DFT results

crystal; symmetry; system; theory; remark; result
corundum-type Ti2O3; R-3c; -; PBE+D2; doubtful; density of states within about 0.2 eV of the Fermi level 0.422 states/eV per atom
Pb2SSe2Sn2Te; P4/mmm; -; PBEsol0; doubtful: the k-points may have missed a band edge, or a crossing of bands; computed smallest direct gap 0.911 eV
CoFe2Pt; Cmcm; +1.5% shear strain between [010] and [100]; LDA; -; computed band gap 0.00 eV
ordered Ge0.25Si0.75; P3m1; -; PBEsol; -; volume 20.7 Å³ per atom
AlCdInO4; R3m; +2% uniaxial strain along [11-20]; PBEsol; -; "energy relative to the unstrained cell 1.843 meV/atom; uniaxial stress, positive in tension 2.498 GPa"
ordered ReSe0.75Te1.25; Pm; -; r2SCAN; -; density of states within about 0.4 eV of the Fermi level 0.286 states/eV per atom
YSc3InN5; Cm; +2% biaxial strain in the (010) plane, other dimensions held; PBEsol; -; "mean distance to the nearest neighbour 2.251 Å; shortest distance from N to its first shell of neighbours 2.203 Å; longest distance from N to its first shell of neighbours 2.514 Å"
MoO3; -; two-dimensional crystal; GLLB-SC; -; hole mass (harmonic mean over directions) 1.349 m_e